First-principles data

crystal; symmetry; system; method; remark; result; expt.
tetragonal Pb2SeSn2Te3; P4/mmm, No. 123; -; MACE-MPA-0 (machine-learned potential); -; "G_Hill 20.16 GPa; aggregate Young's modulus Y (VRH) 51.57 GPa; c11 64.37 GPa; c12 38.91 GPa; c13 11.55 GPa; c33 97.24 GPa"; -
orthorhombic ordered Sc0.75Ga0.25N; Cmmm, No. 65; -; PET-OMat-S (machine-learned potential); -; incompressibility 191 GPa; -
monoclinic Al2Ga2InP6Y; Cm, No. 8; -; PBEsol; -; "density ρ 3.569 g/cc; average nearest-neighbor distance ⟨dNN⟩ 2.396 Å; lattice parameter a 14.90 Å; lattice parameter b 3.975 Å; unit cell dimension c 9.559 Å; β angle of the conventional unit cell 106.7 °"; -
MoSe4Sn; -; 2D slab, +0.8% uniaxial strain in its plane, at right angles to a shortest lattice vector; LDA; -; "density of states within about 0.2 eV of the Fermi energy 0.321 states/eV per atom; uniaxial stress (tension positive) 0.470 N/m"; -
trigonal C2PtRb2; P-3m1, No. 164; on the lattice of K2PtC2; LDA; -; electron band mass 0.28 m₀; -
monoclinic Mg4SSe2Te; Pm, No. 6; -; AM05; -; reciprocal of the direction-averaged inverse hole effective mass 0.525 m₀; -
tetragonal CaH2 (calcium hydride); P42/mnm, No. 136; -; PET-MAD-S 1.6 (machine-learned potential); -; "G_Hill 21.55 GPa; aggregate Young's modulus Y (VRH) 53.65 GPa; c11 42.29 GPa; c12 30.50 GPa; c13 20.68 GPa; c33 98.97 GPa"; -
monoclinic O8Ru2TiW; P2/m, No. 10; -; RPBE; -; calculated band-gap energy 0.00 eV; -
monoclinic ordered Hf0.5Zr0.5N; C2/m, No. 12; -; PET-OMAD-S (machine-learned potential); without LO-TO splitting; highest phonon wavenumber at q = 0 (without LO–TO splitting) 558 cm^-1; -
rhombohedral Ga2N4ScY; R-3m, No. 166; -; rVV10; -; calculated band-gap energy 1.39 eV; -
cubic perovskite KNiF3; Pm-3m; +1.5% biaxial strain in the (001) plane; PBEsol+U; not the ground state; net magnetic moment μ 0.40 Bohr magnetons per atom; -
monoclinic ordered In0.5Ga0.5N; Cm, No. 8; -4.5% uniaxial strain along [001]; PBEsol; -; "reciprocal of the direction-averaged inverse hole effective mass 0.180 m₀; total energy per atom referenced to zero strain 17.24 meV atom⁻¹; uniaxial stress (tension positive) -8.796 GPa"; -
monoclinic Ni3PtSi4; Pm, No. 6; -; PET-OMat-S (machine-learned potential); -; cell volume per atom 13.0 Å3/atom; -
orthorhombic SiSe2 (silicon diselenide); Ibam, No. 72; on the lattice of SiS2; HSE06@PBE; -; calculated band-gap energy 1.89 eV; unstrained SiSe2 (phase not stated): band gap = 2.4 eV
hexagonal MoS4Sn; P-6m2, No. 187; -; r2SCAN+D3(BJ); doubtful: the gap is so narrow that the bands may be inverted; electron band mass 0.55 m₀; -
TaNbO5; Pmn21; -3% uniaxial strain along [001]; r2SCAN; -; "total energy per atom referenced to zero strain 9.352 meV atom⁻¹; uniaxial stress (tension positive) -6.973 GPa"; -